Computed values

sodium yttrium oxide (space group P6<sub>3</sub>/mmc, no. 194), [11-20] axis strained uniaxially by -1% by PBEsol => static permittivity 14.7
sodium hafnate (space group C2/c, no. 15) by r2SCAN => static permittivity 6.8